Simulation summary

r²SCAN gives orthorhombic Zn₇S₆Se (Imm2) (-0.5% biaxial strain in the (001) plane) an effective mass of electrons of 0.18 m₀.

GGA-PBEsol gives cubic thallium vanadium selenide (Tl₃VSe₄) (I4̄3m) an effective mass of electrons of 1.31 m₀.